DFT results

Calculations on a neutral O interstitial defect (O(i)) in hcp Zn (space group P63/mmc) (cell size N_atoms = 36) with GGA-PBE yield a displacement d_max of the most displaced host atom of 0.416 Å.